Computed values

compound & symmetry & system & functional & remark & result \\
\hline
fluorinated monoclinic HfO2(-111), with 18.3 F per nm² & - & ligand transfer F* + SiFCl3 → Cl* + SiF2Cl2, which hands Cl to a top Hf atom (originally bonded to 5 F and 3 O), 1.31 nm² cell & transition-state theory on r2SCAN+rVV10 & this method missed its lab check on barriers; the barrier may be largely the molecule's release from another site; the products lie above the transition state; the starting site has a lower form; the surface is metastable, as it has a lower form & log10 of the reaction rate per free site (s⁻¹) from the gas at 1 Torr and 150 °C -7.4; log10 of the reaction rate per free site (s⁻¹) from the gas at 1 Torr and 250 °C -6.0; log10 of the reaction rate per free site (s⁻¹) from the gas at 1 Torr and 350 °C -5.0; lg(k/s⁻¹) at 150 °C, reactant already adsorbed -1.9; lg(k/s⁻¹) at 250 °C, reactant already adsorbed 0.6; lg(k/s⁻¹) at 350 °C, reactant already adsorbed 2.4 \\
MgO & Fm-3m & Li on Mg's site next to Na on Mg's site, in its lowest form at each charge & HSEsol & not checked against measurements & transition level ε(−1/0) measured from the VBM 0.54 eV; rate of change with pressure of E$_T$ − E$_V$ for the (0/-1) level 0 meV/GPa; pressure coefficient of the energy separation from the (0/-1) level up to the CBM 64 meV/GPa \\
N* on clean α-Al$_2$O$_3$(1$\bar{1}$02) & - & coverage of 0.82 nm⁻² & RPBE-D3//r2SCAN+rVV10 & not checked against measurements & electronic adsorption energy ΔE$_{ads}$, exothermic negative -1.02 eV; adsorption energy with respect to 1/2 N$_2$(g) 4.04 eV \\
t-phase HfO$_2$ (space group P42/nmc) with 6.25 cation% Sr and 6.25 cation% Mo & - & fully relaxed, single Hf$_{28}$Sr$_2$Mo$_2$O$_{64}$ SQS & r2SCAN+rVV10 & the tetragonal cell is distorted, and is tetragonal only on average & effective CN of O 3.1; mean bond length of oxygen atoms 2.103 Å \\
A-type La$_2$O$_3$ & - & Hf$_{La}$-O$_{i}$, charge 0, spin 1/2, about Cs symmetry, nucleus: La with 7 O at 2.33 to 2.92 Å, 5.27 Å from the atom with the most spin & PBEsol on HSE06 geometries & this charge is never the stable one & atomic spin population (Voronoi partitioning) 0.001 electrons \\
gaseous Co(CO)2(NO)(NH3) & - & name: amminedicarbonyl(nitrosyl)cobalt & PBE0-D3(BJ)//ωB97X-D3(BJ) & not checked against measurements & adiabatic electron affinity (optimised anion fragmented but still loosely held together) 1.02 eV; VDE (anion optimizes to a loose complex of fragments) 2.29 eV \\
amorphous SiO2 with 4.1 OH per nm² & - & reaction (O)2Si(OEt)2* + H2O → (O)2Si(OH)(OEt)* + EtOH (co-reactant's ligand exchange; following O-H* + Si(OEt)4 → O-Si(OEt)3* + EtOH and then O-H* + O-Si(OEt)3* → (O)2Si(OEt)2* + EtOH; the grafted Si is bonded to two O of the surface), 1.45 nm² cell & HSE06-D3(BJ)//r2SCAN+rVV10 with a CCSD(T) cluster correction & not checked against measurements; one patch of a glass that a learned potential made & ΔE$_{ads}$ of the pre-reaction complex (negative when bound) -0.46 eV; net energy change from isolated reactants to isolated products 0.30 eV; reaction energy ΔE from non-interacting reactants to adsorbed products, desorption not included -0.38 eV; ΔE for desorption of the volatile product 0.68 eV \\
protolytic elimination of HCl from SiCl$_4$ + HBr to form SiBrCl$_3$ in the gas phase & - & - & CCSD(T)//ωB97X-D3(BJ) & - & enthalpy change from reactants to products at 298 K 6.1 kJ/mol \\
TS of the silylation Ga(CH$_3$)$_3$(g) + Si$_2$Cl$_6$(g) → Ga(SiCl$_3$)(CH$_3$)$_2$(g) + SiCl$_3$CH$_3$(g) & - & singlet pathway & ωB97X-D3(BJ) & - & magnitude of the imaginary vibrational frequency 129 cm⁻¹; length of the extra gallium-chlorine bond connecting the two reaction partners 2.56 Å; Ga-Cl Mayer bond order (extra bond between the reactants) 0.32; Hirshfeld group charge Q of the atoms originating from the first reactant 0.13 e \\
(0001) surface of β-Si$_3$N$_4$ covered with NH$_2$ (6.0 nm⁻²) and NH (6.0 nm⁻²) & - & reaction N-SiH2(SiH3)* + NH3 → N-SiH2(NH2)* + SiH4 (co-reactant's ligand exchange; following N-H* + Si3H8 → N-SiH2(SiH3)* + SiH4; the grafted Si is bonded to one NH of the surface), cell area 1.50 nm² & rev-vdW-DF2//r2SCAN+rVV10 & not checked against measurements & ΔE$_{ads}$ of the pre-reaction complex (negative when bound) -0.30 eV; net energy change from isolated reactants to isolated products -0.48 eV; reaction energy ΔE from non-interacting reactants to adsorbed products, desorption not included -0.66 eV; ΔE for desorption of the volatile product 0.18 eV \\
elementary step CFCCHC(CF$_2$)O* → CF$_2$CCHCCF* + O* on the Al/Cu-terminated θ-CuAl$_2$(101) surface & - & - & RPBE//rev-vdW-DF2 & not checked against measurements; the surface itself rearranges & Δ$_r$E for separately adsorbed species -1.30 eV \\
4H-SiC & P63mc & vanadium (V, which isn't a vacancy) on Si's site next to a vacancy of Si, 4H polytype, charge -1, spin 1, on the hexagonal site of Si and the quasi-cubic site of Si, about Cs symmetry, nucleus: Si with 4 C at 1.84 to 1.90 Å, 1.84 Å from the atom with the most spin, mean of 2 alike & DD-PBE0 on HSE06 geometries & the isotropic part lacks core polarization & ²⁹Si Fermi contact term 11.4 MHz; ²⁹Si anisotropic hyperfine parameter b (with A∥ = a + 2b) -0.44 MHz \\
CuAu-I ordered InGaAs2 & P-4m2 & Zn on Ga's site next to a vacancy of As, In and Ga in alternate (001) planes (the real alloy is mostly random), charge +2, atom: As with 1 Zn at 2.40 Å, 1 Ga at 2.45 Å and 2 In at 2.61 to 2.64 Å, 2.4 Å from the defect & r2SCAN ΔSCF & such values missed their lab check; one k-point can split like atoms by about 0.3 eV & binding-energy shift of the As 3d photoemission peak from its position in the defect-free material 0.21 eV; initial-state contribution to the As 3d core-level shift relative to the perfect crystal 0.18 eV; screening contribution to the As 3d binding-energy shift with respect to the pristine crystal 0.03 eV \\
ordered Hf$_{0.5}$Zr$_{0.5}$O$_2$ & Cmmm, no. 65 & Be$_{Hf}$ & r2SCAN & - & number of singly occupied orbitals in the +2 charge state 0.0; number of singly occupied orbitals in the +1 charge state 1; number of singly occupied orbitals in the 0 charge state 0.0; number of singly occupied orbitals in the -2 charge state 0.0 \\
In-Ga-O in the amorphous phase (In:Ga at. ratio 1:1) & - & In atom (bonded to 5 O and 1 H; to 5 O without the defect; 2.02 Å from the defect) at an O vacancy with one H 2.4 Å away (charge -1; as H on metal; the missing O was bonded to 1 In and 2 Ga; the metals nearest to the vacant site are Ga at 1.3 Å, In at 1.9 Å, Ga at 2.2 Å, Ga at 3.6 Å and In at 3.6 Å) & r2SCAN & not checked against measurements; a learned potential made the glass; metals trap two of the electrons, and in HSE06 such forms are almost never as stable as charge +1; without the cell's charged background, about 0.2 eV higher per unit of positive charge; with the core hole its sign may differ & initial-state In 1s core-level shift (CLS) from the mean In binding energy in the defect-free film 0.18 eV; initial-state ΔBE(In 1s) vs. the same atom without the defect -0.09 eV \\
alpha-Ga$_2$O$_3$ & R$\bar{3}$c, no. 167 & Pt$_{i}$ & DD-RSH-CAM & a lower state may be missing; spin-orbit coupling matters here, and is left out; less sure for a partly filled d or f shell; a charge may not be stable; the host's gap may be too wide; the guest may have taken a host atom's site; this method missed its lab check & transition level ε(+3/+4) measured from the VBM 3.41 eV; transition level ε(+3/+4) measured down from the CBM 2.48 eV \\
Pr-substituted Pbca HfO$_2$ (antipolar orthorhombic), Pr/(all cations) = 12.5%, compensating O vacancy site fraction = 3.12% & - & fully relaxed, single Hf$_{28}$Pr$_4$O$_{62}$ SQS & HSE06 on r2SCAN+rVV10 geometries & not checked against measurements; the polar phase is strongly distorted; 4f levels left out & HOMO energy relative to the polar Pca2_1 phase, anion-aligned -0.07 eV; conduction band minimum relative to that of the polar Pca21 phase (aligned at the anions) -0.03 eV \\
WSSe bilayer sliding from AbA BcB to AbA CaC stacking, lower layer Se-W-S and upper layer S-W-Se from the bottom & - & -4% in-plane biaxial strain, sites labeled bottom to top, uppercase for anions and lowercase for cations & rev-vdW-DF2 & not checked against measurements; sensitive to the choice of valence shells & interlayer adhesion energy 23.08 meV/Å²; barrier height along the sliding path 14.36 meV per unit cell; areal sliding energy barrier 1.721 meV/Å²; ideal interlayer shear strength 486 MPa \\
amorphous HfO$_2$ film on amorphous In$_2$O$_3$ & - & In atom (bonded to 5 O at 2.07 to 2.43 Å; 2.5 Å from the defect's centre; 3.1 Å into the amorphous In2O3 from the interface) at an O vacancy (charge +2; 1.3 Å into the amorphous In2O3 from the interface) in a stack & PBEsol ΔSCF on HSE06 geometries & atoms' shifts narrowly missed their lab check; one small model of the interface; includes a wider rearrangement of the stack & change in the same atom's In 3d binding energy on introducing the defect 0.63 eV; initial-state In 3d binding energy shift relative to the same atom in the defect-free structure 0.65 eV; final-state contribution to the In 3d core-level shift relative to the same atom without the defect -0.02 eV \\
RuTi & Pm-3m & Cr on Ru's site, rich limits set by the pure elements or spontaneous vacancies, ignoring other compounds & optB86b-vdW on r2SCAN geometries & not checked against measurements & dissolution energy of Cr from bulk Cr (Ru-rich) 1.05 eV; dissolution energy of Cr from bulk Cr (Ti-rich) -0.48 eV \\
SiHCl$_3$* → SiCl$_3$* + H* on Ni-precovered, Si-terminated NiSi$_2$(111) (15.6 Ni/nm²) & - & supercell area of 1.15 nm² & harmonic transition-state theory on rev-vdW-DF2 & this method missed its lab check on clean surfaces' barriers; only an estimate, as no saddle converged; may be too fast, as any rise to the separated fragments isn't counted; a reactant or product has no intact minimum & 300 °C reverse rate constant per site at unit coverages, log10(k/s⁻¹) 12.2 \\
clean Mo(110) & - & band of the C-H stretch of CH3 bonded to Mo and Si (the lower in wavenumber of 2 such; 2 modes per cell) at the reacting site before the step Cl* + SiMe3* → SiMe3Cl (earlier: SiMe3Cl dissociates at its bond to Cl), 1.1 nm² surface cell & PBEsol & such values missed their lab check in r2SCAN+rVV10 & intensity-weighted ⟨ν̃_harm⟩ 2425 cm⁻¹ \\
Si(110) with each surface Si atom capped by one hydrogen atom & - & reaction Si-H* + InMe3 → Si-InMe2* + CH4 (ligand exchange on a hydrogen-ended surface), cell area 1.25 nm² & transition-state theory on r2SCAN+rVV10 & not checked against measurements & lg(k/s⁻¹) for passage over the barrier from the adsorbed state at 300 °C 2.0; lg(k/s⁻¹) for passage over the barrier from the adsorbed state at 400 °C 3.5 \\
rutile SnO$_2$ & - & In$_{Sn}$-Sb$_{Sn}$, charge +1, spin 1/2, about Cs symmetry, nucleus: Sn with 6 O at 2.07 to 2.08 Å, 3.7 Å from the atom with the most spin & DD-PBE0 on HSE06 geometries & - & atomic spin population (Voronoi partitioning) 0.000 electrons \\